Simulation summary

r2SCAN meta-GGA predicts that CdZn4Se4Te (11-20) (R3m, no. 160) (6.1 Å thin film) has an electron affinity (EA) of 3.60 eV.

r2SCAN+rVV10 predicts that neutral W on the Te site in a sheet of WSTe (48-atom supercell) (remark: doubtful) has an electron affinity (EA) of 4.98 eV.

SCAN gives Al2GeTe (110) (I-42d, no. 122) (14.8 Å thin film) an electron affinity (EA) of 4.35 eV.

HISS+SOC gives the (010) surface of Cd3S2Te (Fdd2) (6.4 Å film) an electron affinity (EA) of 3.59 eV.

DFT (PBEsol) predicts that MgZnO2 (100) (P-4m2, no. 115) (8.1 Å thin film) has an electron affinity (EA) of 3.70 eV.

HISS+SOC gives a 2D sheet of TiSnPtSe6 (P312, no. 149) (1 ML) an electron affinity (EA) of 5.00 eV.

HISS gives KNa2Sb (110) (Fm-3m, no. 225) (8.2 Å thin film) an electron affinity (EA) of 2.72 eV. Measurements on KNa2Sb (Fm-3m) find an electron affinity of 1 eV.

r2SCAN+rVV10 gives a 2D sheet of TiMo2S6 (Cm, no. 8) (2-layer) an electron affinity (EA) of 6.14 eV.